Simulation summary

As measured, CdO (Fm-3m) has a bulk modulus of 140 GPa. According to r2SCAN meta-GGA, CdO (P63/mmc) has a bulk elastic modulus of 120 GPa.

Experimentally, Pt (Fm-3m) has a bulk modulus of 277 GPa (298 K). According to DFT (PBEsol), fcc Pt has a bulk elastic modulus of 290 GPa.